Calculated properties

Compound  System  Method  Remark  Result
the gas-phase dissociative electron attachment e⁻ + SrO → Sr + O⁻  -  PBE0-D3(BJ)//ωB97X-D3(BJ)  not checked against measurements  Eth (thermochemical, 0 K) 2.86 eV
β-Si3N4(0001) with 6.0 NH2 and 6.0 NH per nm²  band of the symmetric N-H stretch of weakly hydrogen-bonded NH2 bonded to Si (one mode per cell) at the reacting site after the step N-H* + HfCp(NMe2)3 → N-Hf(C5H5)(NMe2)2* + HNMe2, 1.5 nm² cell  r2SCAN+rVV10  such values missed their lab check in r2SCAN+rVV10; the product may have lower forms; rough for a hydrogen-bonded group  Morse-corrected vibrational frequency 3331 cm⁻¹